Simulation summary

formula; case; theory; remark; result
O2* → 2 O* on MeCp-precovered Rh(111) (1.9 MeCp nm⁻²); slab cell with a surface area of 1.57 nm²; RPBE//rev-vdW-DF2; -; "activation barrier from the adsorbed reactant 0.09 eV; reverse activation barrier from the separately adsorbed products 2.64 eV"
the reaction Ir(EtCp)(cod)* → Ir(cod)* + (EtCp)* on Ir(211) precovered with 7.7 NH per nm²; 1.82 nm² cell, cod: 1,5-cyclooctadiene; RPBE//rev-vdW-DF2; "an adsorbed state may be short-lived; the saddle has no imaginary mode on a rigid slab; DFT didn't follow the whole path; the reactant is unbound in this method, so this means little"; activation barrier from the adsorbed reactant 1.87 eV
the reaction HCOOH* → HCO* + OH* on Mo(321) precovered with 1.2 C6H6 per nm²; 1.67 nm² cell; rev-vdW-DF2; this method missed its lab check on clean surfaces' barriers; "activation barrier from the adsorbed reactant 0.24 eV; reverse activation barrier from the separately adsorbed products 1.93 eV"